Simulation summary

Compound; Symmetry; System; Theory; Remark; Result
BaVN2; Cmce; (010) surface; r2SCAN+rVV10; -; surface energy 0.69 J/m²
IrZn4; I4/m; (110) surface; DFT (r2SCAN); -; work function 3.66 eV
In3AlO6; Ia-3; -; r2SCAN+rVV10; -; bulk modulus 185 GPa
Nb6Ni16Si7; Fm-3m; -; DFT (r2SCAN); -; mean energy of a set of vacancies 1.68 eV
PbMgF6; R-3; -; r2SCAN+rVV10; with most of the surface rearranged; "elongation of the equilibrium shape 1; flatness of the equilibrium shape 1.03; share of the equilibrium shape on its main form of face 87 %; mean surface energy of the equilibrium shape 0.57 J/m²; formation energy of a 5 nm particle -2.725 eV per atom; sphericity of the equilibrium shape 0.85"
Ag4Hg3Sn2Se9; P1; -; G0W0 with spin-orbit coupling; -; computed band gap 0.99 eV
Fe5Si3 (10-10); P6_3/mcm; -; DFT (r2SCAN); -; work function 4.88 eV
Tl2CdGeTe4; I-42m; (110) surface; r2SCAN+rVV10; may be polar; surface energy 0.54 J/m²
HgZn2S3; Fdd2; -; NEVPT2; -; "energy of Co²⁺'s ⁴T1(F) band 0.797 eV; energy of Co²⁺'s ⁴T1(P) band 2.33 eV"
Sr2NbO4Cl; Pbcm; -; DFT (r2SCAN); -; computed band gap 4.91 eV
In7AlSb8 (331); F-43m; -; r2SCAN+rVV10; may be polar; surface energy 0.69 J/m²
WMoC2 (20-21); P-6m2; -; DFT (r2SCAN); -; surface energy 3.74 J/m²